Crystal & System & Method & Remark & Result \\
\hline
gas-phase reaction P(OiPr)3 → P(OH)(OiPr)2 + propene & - & transition-state theory on CCSD(T)//PBE0-D3(BJ) & not checked against measurements & log10 of the high-pressure rate constant in s⁻¹ (200 °C) -13.4; log10 of the high-pressure rate constant in s⁻¹ (300 °C) -8.6; log10 of the high-pressure rate constant in s⁻¹ (400 °C) -5.3 \\
gaseous GeEtCl3⁺ & doublet, cation of: trichloro(ethyl)germane & ωB97X-D3(BJ) & - & Hirshfeld charge on the Ge atom 0.51 e; Hirshfeld charge on the ethyl ligand 0.40 e; Hirshfeld charge on each Cl atom 0.03 e; Hirshfeld spin population on the Ge atom 0.16; Hirshfeld spin population on the ethyl ligand 0.61; Hirshfeld spin population on each Cl atom 0.07 \\
Ti(NH$_{2}$)F$_{2}$(ads) on TiN(100) with N/Ti termination & - & r2SCAN+rVV10//rev-vdW-DF2 & the same calculation in rev-vdW-DF2 missed its lab check & formation energy (against Ti(s), HF(g), NH3(g) and H2(g)) -5.64 eV \\
rearranged form of bare β-Ga2O3(010), after replacing 0.7 O per nm² by 2 Cl each & reaction O(surface) + Cl2(g) → 2 Cl(surface) + 1/2 O2(g), 1.37 nm² cell & HSE06//r2SCAN+rVV10 & not checked against measurements; a rebuilt layer, which a real surface needn't reach & mean reaction energy (from zero up to this coverage) -2.12 eV \\
bare m-HfO$_{2}$($\bar{1}$11) surface & one impact of a neutral 5 eV F atom, incident along the normal, aimed at a point 0.1 Å from the highest Hf atom, on a line that passes 1.69 Å from O at the top and 0.10 Å from Hf 0.9 Å below the top, slab at 0 K, depths below the host's highest atom, negative above it & r2SCAN molecular dynamics & one trajectory, not a mean & depth of the projectile (at 1.2 fs) -3.06 Å; depth of the projectile (at 9.9 fs) -2.43 Å; depth of the projectile (at 18.3 fs) -1.80 Å; depth of the projectile (at 26.2 fs) -1.16 Å; depth of the projectile (at 34.9 fs) -0.60 Å; depth of the projectile (at 38.9 fs) -0.66 Å \\
free pair of neutral boron and calcium atoms & lowest-lying state found, central collision (b = 0), energy in the centre-of-mass frame & scalar-relativistic LDA & not checked against measurements & distance of closest approach (at 1000 eV) 0.3013 Å; distance of closest approach (at 3000 eV) 0.1755 Å \\
La_Zr + V_O complex at the (010)-plane 180° domain wall in Pca2₁ orthorhombic ZrO$_{2}$ & X$_{2}$^- mode keeps its sign across the DW, polar layers unshifted, q = +1, pair at (0, 0, 0) and (-0.25, -0.25, -0.25) in the nonpolar reference cell, O_3c site, 1 pair/54 Å² of DW & r2SCAN+rVV10 & the defect changes its form as the wall passes & shortest bond of La (in its preferred domain) 2.21 Å; Bader charge of La (in its preferred domain) 2.12 e \\
free pair of neutral magnesium and tin atoms & lowest state identified, spin-unrestricted SCF & scalar-relativistic r2SCAN & - & expectation value of S² (1.8 Å apart) 2.08; expectation value of S² (2 Å apart) 2.11; expectation value of S² (2.2 Å apart) 2.12; expectation value of S² (2.4 Å apart) 2.13 \\
ZnF$_{2}$ on Ru(0001) & - & rev-vdW-DF2 & - & zero-point energy change on adsorption 0 eV; net Bader charge on the adsorbate -0.62 e; work function change on adsorption (one adsorbate per 1.02 nm²) 0.00 eV; highest harmonic wavenumber of the adsorbate 372 cm-1 \\
B impurity at the fcc Ir Σ9 (221)[1$\bar{1}$0] symmetric tilt GB & interstitial site, solute coverage 2.25 atoms/nm² & LAK + Landauer transport & the same calculation in r2SCAN missed its lab check on pure metals' clean boundaries; may not be converged & specific resistance added to the clean boundary's 0.037 fΩ m²; specific resistance 0.711 fΩ m²; mean electron reflection probability 57.8 %; Landauer conductance per area 0.8128 ×10¹⁵ S/m² \\
gaseous GeMe(OMe)2 & name: dimethoxo(methyl)germanium & ωB97X-D3(BJ) & - & zero-point energy 3.283 eV \\
beta-silicon nitride & $\mathrm{Fe_{i}}$ center, charge +2, spin 2, about Ci symmetry, nucleus: Si with 4 N at 1.70 to 1.77 Å, 2.83 Å from the atom with the most spin, mean of 2 alike, the higher in isotropic coupling's size of 2 such & DD-PBE0 on HSE06 geometries & the isotropic part lacks core polarization & isotropic ²⁹Si hyperfine coupling a -0.22 MHz; axial ²⁹Si hyperfine coupling b (A∥ = a + 2b) -0.63 MHz \\